First-principles data

Q: What does r2SCAN meta-GGA give for monoclinic La5N4Cl in C2/m?
A: The energy of the first peak relative to the first inflection point is 3.4 eV.

Task: estimate the r2SCAN meta-GGA result for orthorhombic Pr2NBr2F in Ibam (element: N, hole: whole).
Answer: energy of the first peak relative to the first inflection point 2.3 eV

Task: estimate the r2SCAN meta-GGA result for trigonal Ti2NCl2 in P-3m1.
Answer: energy of the first peak relative to the first inflection point 0.6 eV

Task: estimate the r2SCAN meta-GGA result for monoclinic SrNi2(PO4)2·2H2O in C2/m.
Answer: energy of the first peak relative to the first inflection point 5.0 eV

Q: What does r2SCAN meta-GGA give for monoclinic Cu2PO4F in C2/c?
A: The energy of the first peak relative to the first inflection point is 0.4 eV.

Task: estimate the r2SCAN meta-GGA result for orthorhombic NiY2BaO5 in Immm.
Answer: energy of the first peak relative to the first inflection point 4.5 eV

Task: estimate the r2SCAN meta-GGA result for triclinic AuSe4S2Br2 in P-1.
Answer: energy of the first peak relative to the first inflection point 0.6 eV

Task: estimate the r2SCAN meta-GGA result for β-nickel pyrophosphate.
Answer: energy of the first peak relative to the first inflection point 0.5 eV